{"formula": "wurtzite CdO", "xc": "hybrid DFT (HSE06)", "calculated band gap [eV]": 1.12, "observed": "CdO (Fm-3m): optical gap 2.3 eV (direct)"}
{"formula": "PdPtSbBi", "sg": "P3m1, No. 156", "xc": "MACE-MPA-0 (machine-learned potential)", "elastic constant C44 [GPa]": 25.09}
{"formula": "Mo2SSeTe2", "sg": "P3m1", "case": "+2% biaxial strain in the (0001) plane, other dimensions held", "xc": "r2SCAN+rVV10", "mean distance to the nearest neighbour [Å]": 2.607, "shortest distance from Se to its first shell of neighbours [Å]": 2.576, "longest distance from Se to its first shell of neighbours [Å]": 2.576}
{"formula": "YAlN2", "sg": "P3m1", "case": "-2.4% biaxial strain in the (0001) plane", "xc": "DFT-PBEsol", "mean electron effective mass [m_e]": 0.31}
{"formula": "Mo2ReS5Se", "case": "sheet, +0.8% biaxial strain in its plane", "xc": "DFT (LDA)", "calculated band gap [eV]": 0.00}
{"formula": "TiTaNb3Ru5", "sg": "Pm, No. 6", "xc": "SevenNet-l3i5 (machine-learned potential)", "lowest optical phonon at the zone centre (negative if imaginary) [cm⁻¹]": 28.76}
{"formula": "LiGaO2", "sg": "P4/mmm", "case": "-1.6% uniaxial strain along [001]", "xc": "DFT (LDA)", "mean electron effective mass [m_e]": 0.22}
{"formula": "TiTaWSi6", "sg": "P2", "xc": "WC", "density of states within about 0.2 eV of the Fermi level [states/eV per atom]": 0.340}
{"formula": "Ga5AlAs6", "sg": "P3m1", "case": "-1.2% biaxial strain in the (0001) plane", "xc": "DFT-PBEsol", "hole mass (harmonic mean over directions) [m_e]": 0.103, "energy relative to the unstrained cell [meV/atom]": 3.621, "mean in-plane stress, positive in tension [GPa]": -2.041}
{"formula": "PtCoPd", "sg": "Imm2, No. 44", "xc": "LDA (VWN)", "density of states within about 0.2 eV of the Fermi level [states/eV per atom]": 0.971, "mean Fermi velocity [10⁵ m/s]": 3.376, "spin polarisation near the Fermi level [%]": -50.83, "largest spin moment on one atom [μB]": 1.953}
{"formula": "AlBP2", "sg": "R3m", "xc": "MACE-MPA-0 (machine-learned potential)", "remark": "without LO-TO splitting", "highest zone-center phonon frequency [cm-1]": 509}
{"formula": "LuNbO4", "sg": "P-4m2, No. 115", "case": "at 5 GPa", "xc": "DFT (r2SCAN)", "change in volume [%]": -2.504}
{"formula": "Hf2RhGa", "sg": "Pmmm, No. 47", "case": "on the lattice of Ti2RhGa", "xc": "WC", "density of states within about 0.2 eV of the Fermi level [states/eV per atom]": 0.696, "mean Fermi velocity [10⁵ m/s]": 4.429}
{"formula": "Ag4Cu3Al", "sg": "Pmm2", "case": "+1% biaxial strain in the (100) plane", "xc": "EAM (force field)", "volume [Å³/atom]": 15.5}
{"formula": "V3CN2", "sg": "R32", "xc": "DFT (r2SCAN)", "density of states within about 0.2 eV of the Fermi level [states/eV per atom]": 0.608}
{"formula": "ordered Hf0.5Ti0.5B2", "sg": "P6/mmm, No. 191", "xc": "WC", "volume [Å³/atom]": 9.1}
{"formula": "ZrTa5C6", "sg": "P-3m1, No. 164", "xc": "DFT-PBE", "density of states within about 0.4 eV of the Fermi level [states/eV per atom]": 0.296}
{"formula": "LaAuSn", "sg": "P63mc", "case": "on the lattice of LaAuGe", "xc": "DFT (r2SCAN)", "mean distance to the nearest neighbour [Å]": 2.801, "mean distance from the Sn site to its 3 nearest neighbours [Å]": 2.642}
{"formula": "Ti4Al2CN", "sg": "P-3m1", "case": "+2.25% biaxial strain in the (0001) plane", "xc": "DFT-PBE", "lattice constant a [Å]": 3.104, "lattice constant c [Å]": 13.49, "density [g/cm³]": 4.004, "mean distance to the nearest neighbour [Å]": 2.303, "shortest distance from C to its first shell of neighbours [Å]": 2.124, "longest distance from C to its first shell of neighbours [Å]": 2.124, "observed": "unstrained Ti2AlC0.5N0.5 (alloy, hexagonal, P63/mmc): density 4.2 g/cm³ (polycrystal, experimental density)"}
{"formula": "TaSn4S10", "sg": "P-3m1, No. 164", "case": "+0.8% uniaxial strain along [1-100]", "xc": "DFT (LDA)", "density of states within about 0.4 eV of the Fermi level [states/eV per atom]": 0.175}
{"formula": "RuSi2", "sg": "Fm-3m, No. 225", "case": "on the lattice of CoSi2", "xc": "DFT-PBE", "density of states within about 0.2 eV of the Fermi level [states/eV per atom]": 0.597, "mean Fermi velocity [10⁵ m/s]": 6.549}
{"formula": "YAlPAs", "sg": "Pmm2", "xc": "DFT-PBEsol", "density [g/cm³]": 3.505, "mean distance to the nearest neighbour [Å]": 2.501, "lattice constant a [Å]": 4.075, "lattice constant b [Å]": 4.155, "lattice constant c [Å]": 6.206, "mean distance from the Y site to its 4 nearest neighbours [Å]": 2.715}
{"formula": "HfSnS4", "sg": "P-3m1, No. 164", "case": "on the lattice of HfSnSe4", "xc": "PBE+D3(BJ)", "mean distance to the nearest neighbour [Å]": 2.598, "mean distance from the S site to its 3 nearest neighbours [Å]": 2.598}
{"formula": "H4Pb2CuO4Cl2", "sg": "P4mm, No. 99", "case": "+1% biaxial strain in the (001) plane", "xc": "CHGNet 0.3.0 (machine-learned potential)", "energy relative to the unstrained cell [meV/atom]": 0.568, "mean in-plane stress, positive in tension [GPa]": 0.540}